ωB97M-V//r²SCAN+rVV10 run on OH-terminated amorphous TiO2 (4.1 OH nm⁻²), reaction C2H3O2* + H2 → AcOH + H* at a full inhibitor layer of acetic acid (bound by AcOH + OH* → C2H3O2* + H2O; 4.1 per nm²), 1.46 nm² cell (remark: r2SCAN+rVV10 missed its lab check on layers' densities and losses; a higher saddle may lie on the way; one patch of a glass that a learned potential made) finished: E_a from the adsorbed state = 1.95 eV, transition-state level, with the zero of energy at the separated reactants = 1.86 eV
r²SCAN+rVV10 run on ZrO2:Gd (Pca2₁, 6.25% cation-site substitution, 1.56% of O sites vacant for charge balance), (001) film at -1% biaxial strain, one quasi-random Zr30Gd2O63 cell finished: effective coordination number of gadolinium = 6.9, mean bond distance of Gd to its bonded neighbours = 2.317 angstrom, effective coordination number of zirconium = 6.6, mean bond distance of Zr to its bonded neighbours = 2.136 angstrom, effective coordination number of oxygen = 3.4, mean bond distance of O to its bonded neighbours = 2.141 angstrom
binary-encounter-Bethe (BEB) theory on Hartree-Fock orbitals with an ωB97M-V threshold run on gaseous HfCp2Cl, name: chlorobis(cyclopentadienyl)hafnium (remark: not checked against measurements; Hartree-Fock's electronic state may differ from DFT's) finished: maximum total ionisation cross section by electron impact = 29.0 Å², E(σ_max) for electron-impact ionization = 71 eV
LAK on r²SCAN geometries run on amorphous In-Ga-Zn oxide (In:Ga:Zn = 1:3:6), Zn atom (bonded to 4 O; to 3 O without the defect; 3.98 Å from the defect) at an O vacancy (charge 0; the missing O was bonded to 1 Ga and 3 Zn; nearest metals Zn at 1.4 Å, Zn at 1.6 Å, Zn at 2.0 Å, Ga at 2.5 Å and Zn at 2.9 Å) (remark: such values missed their lab check; a learned potential made the glass) finished: C_Q (e²qQ/h) of ⁶⁷Zn = 41.2 MHz
r²SCAN+rVV10//rev-vdW-DF2 run on acac/Rh(211), 1.07 nm² cell, acac: acetylacetonate (remark: not checked against measurements; the slab's lower magnetic state isn't used) finished: ΔE_f per adsorbate at θ = 0.9 nm⁻² (ref. CH4(g), H2O(g), H2(g)) = 3.93 eV, ΔE_f per adsorbate at θ = 1.9 nm⁻² (ref. CH4(g), H2O(g), H2(g)) = 4.00 eV, ΔE_f per adsorbate at θ = 2.8 nm⁻² (ref. CH4(g), H2O(g), H2(g)) = 4.24 eV, ΔE_f per adsorbate at θ = 3.7 nm⁻² (ref. CH4(g), H2O(g), H2(g)) = 4.92 eV, ΔE_f per adsorbate at θ = 4.7 nm⁻² (ref. CH4(g), H2O(g), H2(g)) = 5.28 eV
PBEsol (partly with r²SCAN force constants) + T-matrix and Boltzmann transport run on zinc-blende SiC, Mo at the C position (Mo_C), charge +2, Mo relaxed off the site, no free-carrier scattering (remark: the same calculation in r2SCAN missed its lab check on dopants that give free carriers; the defect's scattering is probably a little low; may not be converged in the phonon mesh; rough, as it's largely extrapolated to long waves; from a small supercell, whose images affect the defect strongly) finished: κ_L at 300 K with 1 × 10²¹ defects/cm³ = 48.2 W/mK
r²SCAN run on amorphous InGaZnO4 quenched at 3 K/ps, In atom (bonded to 6 O; to 5 O without the defect; 3.66 Å from the defect) at interstitial H (charge -1; as a hydroxyl; nearest metals Zn at 2.5 Å, Zn at 2.6 Å, Ga at 2.7 Å, Zn at 2.8 Å and Ga at 3.2 Å) (remark: not checked against measurements; a learned potential made the glass; metals trap two of the electrons, and in HSE06 such forms are almost never as stable as charge +1; includes a lasting rearrangement of the glass; without the cell's charged background, about 0.2 eV higher per unit of positive charge; with the core hole its sign may differ) finished: initial-state In 1s core-level binding energy shift relative to the In average in the defect-free film = 0.21 eV, initial-state In 1s core-level binding energy shift relative to the same atom in the defect-free structure = -0.22 eV
PBEsol ΔSCF on r²SCAN geometries run on alpha-quartz SiO2 (P3221), As-O pair (As_Si–O_i), charge +1, atom: As with 4 O at 1.67 to 1.73 Å, part of the defect (remark: such values missed their lab check) finished: As 3d BE shift referenced to the arsenic-on-silicon defect with charge +1 = -0.13 eV
r²SCAN on r²SCAN+rVV10 geometries run on Al2O3 in non-crystalline form, reaction Al-O + CH3OH → Al-OCH3 + H-O of one molecule with one Al-O bond, at one 1.73 Å bond picked for a low transition state, with the attacked Al bonded to 4 O, and the leaving O to 3 Al at angles of 127° and 134° to the bond (remark: barely checked against measurements; a learned potential made the glass; other bonds change too; probably about 0.2 eV too low, to judge by coupled cluster on molecules; the search is unsure in glasses with a metal; the attacked bond doesn't fully break; includes a lasting rearrangement of the glass) finished: energy of the transition state with respect to the separated reactants (free molecule and glass) = 1.65 eV
GGA-PBEsol run on Cu (Fm-3m), 1/2⟨110⟩ edge dislocation with an F interstitial, Burgers vector 1/2⟨110⟩, line along ⟨112⟩, glide plane (111), one defect per 8.7 Å of line finished: nearest-neighbor distance of F at the dislocation core = 1.99 angstrom, q_Löwdin(F) at the dislocation core = -0.64 e, separation between the most favourable binding site and the centre of the dislocation core = 4.4 angstrom, percentage excess in Voronoi volume at its preferred site in the pristine core = 2.6 %
r²SCAN run on am-Ga2O3, O atom (bonded to 3 Ga; 2.67 Å from the defect) at an O vacancy holding one H (charge +1; as H on metal; the missing O was bonded to 3 Ga; nearest metals Ga at 1.8 Å, Ga at 1.8 Å, Ga at 2.6 Å, Ga at 3.1 Å and Ga at 3.4 Å) (remark: such values missed their lab check; a learned potential made the glass) finished: NQCC C_Q for ¹⁷O = 5.70 MHz, quadrupolar asymmetry parameter η_Q = 0.51
r²SCAN+rVV10 run on amorphous MoO3 with 4.1 OH per nm² (a model of molybdenum's native oxide), reaction O-H* + HfCpCl3 → O-Hf(C5H5)Cl2* + HCl (HfCpCl3 = trichloro(cyclopentadienyl)hafnium), 1.46 nm² cell (remark: not checked against measurements; one patch of a glass that a learned potential made) finished: reaction energy from the separated reactants to the adsorbed products = -0.60 eV, net reaction energy with reactants and products at infinite separation = 0.01 eV, E_des of the gaseous product = 0.61 eV